r2SCAN meta-GGA gives Sn2Au2La in P21/m an imaginary dielectric function ε_2 (interband only) at 3 eV of 14 and an imaginary dielectric function ε_2 (interband only) at 5 eV of 6.8.
r2SCAN meta-GGA gives Ta6Ba3Si4O26 in P-62m an electron DOS mass m_de of 3.3 m0, a conduction-band effective DOS at 300 K of 1.5e+20 cm^-3, a CB1–CB2 separation of 0.23 eV, a m_h* of 7.7 m0, a hole density-of-states effective mass of 14 m0 and an effective density of states at the valence band edge at 300 K of 1.3e+21 cm^-3.
r2SCAN+rVV10 gives ZnY2Te in R-3m an avg. Bader charge (Y) of 1.61 e, an avg. Bader charge (Zn) of -1.77 e and an avg. Bader charge (Te) of -1.46 e.
r2SCAN+U gives NaMgCrCl6 in P-31c a hole effective mass in the ab plane of 7.1 m0 and a hole effective mass along [001] of 4.5 m0.
r2SCAN meta-GGA predicts that K2H2P2O6·2H2O in P21/c has an electron occupation of the 2p subshell per oxygen atom of 5.0 and an occupied O 2p band centre relative to the VBM of -3.00 eV.
r2SCAN meta-GGA predicts that ZrHfCSe in P-6m2 has a nearest-neighbour Hf–C distance of 2.29 Å, a nearest-neighbour Zr–C distance of 2.35 Å, a nearest-neighbour Hf–Se distance of 2.77 Å and a nearest-neighbour Zr–Se distance of 2.79 Å.
r2SCAN meta-GGA gives GaCo2SrN in Cmcm a plasma energy ħω_p of 2.57 eV, a Fermi velocity v_F (rms) of 2.53 ×10⁵ m/s, an electrical resistivity times electron MFP of 20.7 ×10⁻¹⁶ Ω m², a ħω_p,min of 2.22 eV, an ω_p,max of 2.76 eV and a best-axis ρλ of 16.5 ×10⁻¹⁶ Ω m².
r2SCAN+rVV10 gives In2CaSb in I-4m2 a σ_abs/V for a small spherical nanoparticle in water at λ = 400–700 nm of 12 μm²/μm³ and a σ_abs/V for a small spherical nanoparticle in water at λ = 700–1350 nm of 3.7 μm²/μm³.
r2SCAN meta-GGA gives In3Ir2Y3 in P-62m a DOS at E_F with SOC of 0.54 per eV per atom.
r2SCAN+SOC gives Ta2FeNiSn2 in I-42d a bandgap (r2SCAN, SOC included) of 0.61 eV.
r2SCAN+rVV10 predicts that PaAgFrS3 in Cmcm has an electron effective mass along the a axis of 4.1 m0, a conduction-band effective mass along c of 11 m0 and a b-axis electron effective mass of 29 m0.
r2SCAN+rVV10 predicts that TlCsGeOSe2 in C2/m has an avg. Bader charge (Cs) of 0.82 e, an avg. Bader charge (Tl) of 0.51 e, an avg. Bader charge (Ge) of 1.61 e, an avg. Bader charge (O) of -1.29 e and an avg. Bader charge (Se) of -0.83 e.